Simulation summary

r2SCAN+rVV10 with HSE06 band edges gives the 2D heterostructure PtSTe/PtSSe (remark: this method failed a lab check: barrier for holes) a hole barrier from the lower sheet into the upper of -0.913 eV.
HSE06 with r2SCAN's spin-orbit shift predicts that the 2D heterostructure MgAl2S4/GeBi2Te4 has a theoretical upper sheet's gap of 3.02 eV.
r2SCAN+rVV10 with HSE06 band edges predicts that the BAs(110) [F-43m]/CdSe(110) [F-43m] heterojunction has a valence offset (film less substrate) of 0.948 eV and a conduction offset (film less substrate) of 1.31 eV.
r2SCAN+rVV10 gives Ca2SiO4(110) [Pnma]/SiO2(01-11) [P3221], lattice match 4 a work of separation of 0.273 J/m², a shortest distance across of 1.75 Å and an interface dipole of -1.72 eV.
r2SCAN+rVV10 gives SiGe(110) [F-43m]/SrTiO3(110) [Pm-3m], lattice match 2 a work of separation of 1.44 J/m², a shortest distance across of 1.67 Å and an interface dipole of 1.20 eV.
r2SCAN+rVV10 with HSE06 band edges gives the CsPbF3(100) [Pm-3m]/4H SiC(10-10) heterojunction a valence offset (film less substrate) of 1.19 eV and a conduction offset (film less substrate) of 0.813 eV.
r2SCAN+rVV10 gives I4/m CsAgO(101) on Cm B4C(010) a shortest distance across of 1.39 Å and an interface dipole of -3.32 eV.
r2SCAN+rVV10 with HSE06 band edges predicts that LaOBr on MoTe2 (remark: this method failed a lab check: barrier for holes) has a hole barrier from the lower sheet into the upper of 2.86 eV.
r2SCAN+rVV10 gives CdSiAs2(110) [I-42d]/GaAs(110) [F-43m] a work of separation of 1.51 J/m², a shortest distance across of 2.40 Å and an interface dipole of -0.0870 eV.
r2SCAN+rVV10 with HSE06 band edges predicts that AlNbO4(20-1) [C2/m] with a Ni2In3(0001) [P-3m1] overlayer (remark: this method failed a lab check: a barrier's change between two metals on one substrate) has an electron barrier of 1.93 eV and a hole barrier of 3.19 eV.
r2SCAN+rVV10 with HSE06 band edges gives the 2D heterostructure MoSTe/W0.5Mo0.5S2 an electron barrier from the lower sheet into the upper of 0.693 eV.
r2SCAN+rVV10 with HSE06 band edges gives K2Se(111) [Fm-3m] with a MnAl(101) [P4/mmm] overlayer (remark: this method failed a lab check: a barrier's change between two metals on one substrate) an electron barrier of 2.21 eV and a hole barrier of 0.754 eV.
HSE06 with spin–orbit coupling gives GaAs/In0.3125Al0.625Ga0.0625As0.8125P0.1875 on GaAs(001) an electron barrier from the first layer into the second of 0.214 eV, a hole barrier from the first layer into the second of 0.330 eV, a theoretical first layer's gap of 1.30 eV and a theoretical second layer's gap of 1.85 eV.
HSE06 with spin–orbit coupling gives AlAs0.4375Sb0.5625/Al0.75Ga0.25As0.75Sb0.25 on InP(110) an electron barrier from the first layer into the second of 0.0533 eV, a hole barrier from the first layer into the second of 0.112 eV, a theoretical first layer's gap of 1.40 eV and a theoretical second layer's gap of 1.56 eV.
r2SCAN+rVV10 gives RuB2(110) [Pmmn]/PbTiO3(100) [P4mm] a shortest distance across of 1.40 Å and an interface dipole of 1.51 eV.
r2SCAN+rVV10 gives Al(100) [Fm-3m]/NaHoS2(10-14) [R-3m] a shortest distance across of 2.46 Å and an interface dipole of 1.05 eV.
r2SCAN+rVV10 with HSE06 band edges predicts that the BiO2(111) [C2/c]/Si(111) [Fd-3m] heterojunction has a valence offset (film less substrate) of -1.93 eV and a conduction offset (film less substrate) of -0.738 eV.
r2SCAN gives a-ZrO2 with a Tl overlayer (remark: a learned potential made the glass; this method failed a lab check: effective work function on HfO₂) an effective work function of 3.83 eV.
r2SCAN+rVV10 predicts that ZrO2(100) [Pca21]/BeS(110) [F-43m] has a work of separation of 0.687 J/m², a shortest distance across of 1.61 Å and an interface dipole of -0.617 eV.
r2SCAN+rVV10 predicts that BaO(100) [Fm-3m]/Sc2O3(110) [Ia-3] has a work of separation of 1.18 J/m², a shortest distance across of 2.04 Å and an interface dipole of -1.83 eV.
r2SCAN+rVV10 with HSE06 band edges predicts that the Cu3TaTe4(110) [P-43m]/WSe2(0001) [P63/mmc] heterojunction has a valence offset (film less substrate) of 0.694 eV and a conduction offset (film less substrate) of 0.912 eV.
r2SCAN+rVV10 with HSE06 band edges predicts that SnO on SnS2 (remark: this method failed a lab check: barrier for holes) has a hole barrier from the lower sheet into the upper of -1.21 eV.
r2SCAN+rVV10 predicts that TiRe(110) [Pm-3m]/LiTaO3(11-20) [R3c] has a shortest distance across of 1.97 Å and an interface dipole of 0.658 eV.
HSE06 with spin–orbit coupling gives the interface of ZnO with Zn0.8125Mg0.1875O, pseudomorphic on In0.375Al0.625N(0001) (remark: this method failed a lab check: barrier for holes) a hole barrier from the first layer into the second of 0.143 eV.
r2SCAN+rVV10 with HSE06 band edges predicts that the BN(0001) [P63/mmc]/BaSnO3(100) [Pm-3m] heterojunction has a valence offset (film less substrate) of 0.412 eV and a conduction offset (film less substrate) of 3.35 eV.
r2SCAN+rVV10 gives C2/m BiS2(10-1) on R-3m YOF(01-12) a work of separation of 0.498 J/m², a shortest distance across of 2.22 Å and an interface dipole of 1.00 eV.
r2SCAN+rVV10 gives Nb2AlC(0001) [P63/mmc]/NiAl(110) [Pm-3m], lattice match 4 a work of separation of 4.32 J/m², a shortest distance across of 2.55 Å and a contact potential of -0.114 eV.
r2SCAN with HSE06 band edges gives Ca on Ge(111) an electron barrier of 0.632 eV and a hole barrier of 0.0207 eV.
a dielectric-dependent hybrid with spin–orbit coupling gives Ba0.5Pb0.5HfO3/Ba0.5Pb0.5Hf0.5Ti0.5O3 on BiIn0.75Lu0.25O3(001) a hole barrier from the first layer into the second of 0.0936 eV, a theoretical first layer's gap of 4.41 eV and a theoretical second layer's gap of 3.61 eV.
r2SCAN+rVV10 predicts that Ba3As2O8(01-12) [R-3m]/BaO(100) [Fm-3m] has a work of separation of 0.602 J/m², a shortest distance across of 2.47 Å and an interface dipole of 0.393 eV.
r2SCAN+rVV10 gives Th3Sb4(110) [I-43d]/BP(110) [F-43m] a work of separation of 1.60 J/m², a shortest distance across of 2.32 Å and an interface dipole of -1.17 eV.
r2SCAN+rVV10 predicts that Pm-3m LiTl(111) on R-3c Ga2O3(0001) (remark: this method failed a lab check: work of separation) has a work of separation of 2.09 J/m².